r²SCAN on HSE06 geometries predicts that Ta substituting for Ga in monoclinic Ga₂O₃ (charge +1, spin 1/2, on the Ga site with 6 O at a mean 2.00 Å, about Cs symmetry, nucleus: Ga with 4 O at 1.83 to 1.85 Å, 3.34 Å from the atom with the most spin, mean of 2 alike) (remark: sensitive to the k-mesh) has a ⁶⁹Ga nuclear quadrupole coupling eQV_zz/h of 16.4 MHz and a net unpaired spin inside the atomic Voronoi polyhedron of 0.004 electrons.
HSE06 gives a complex of Cd substituting for Ga and Cd substituting for Ga in α-GaN (charge -1, spin 1/2, about Cs symmetry, nucleus: Ga with 4 N at 1.90 to 1.96 Å, 3.09 Å from the atom with the most spin) a ⁶⁹Ga nuclear quadrupole coupling eQV_zz/h of -9.95 MHz, an asymmetry parameter of the electric-field-gradient (EFG) tensor of 0.15, a net unpaired spin inside the atomic Voronoi polyhedron of -0.004 electrons, a spin-up minus spin-down s occupation in the atom's PAW sphere of -0.001 electrons, a p-orbital spin population in the atom's PAW sphere of -0.002 electrons and a d-orbital spin population in the atom's PAW sphere of -0.001 electrons.
r²SCAN on HSE06 geometries gives a complex of N substituting for O and Ga substituting for Hf in Hf1 O4 Zr1 [Pc, No. 7] (polar orthorhombic phase, Hf and Zr in alternate (001) planes, charge -1, spin 1/2, on the O site with 2 Hf and 1 Zr at a mean 2.11 Å, about C1 symmetry, nucleus: Ga with 1 N at 1.95 Å and 5 O at 2.00 to 2.15 Å, part of the defect, 1.95 Å from the atom with the most spin) (remark: this charge is never the stable one) a ⁶⁹Ga nuclear quadrupole coupling eQV_zz/h of -26.7 MHz and a net unpaired spin inside the atomic Voronoi polyhedron of -0.008 electrons.